- Ti3AlC2 (0001) (P6_3/mmc) with a V3Si (110) (Pm-3n) overlayer: r2SCAN+rVV10 work per unit area to separate the interface into two free surfaces 4.18 J/m2, minimum interfacial distance 2.39 Å, ΔΦ (film relative to the substrate) 0.0895 eV
- SrBi2O4 (100) (C2/m) with a Ni2Si (001) (Pnma) overlayer: r2SCAN+rVV10 minimum interfacial distance 1.65 Å, interface dipole Δ 2.76 eV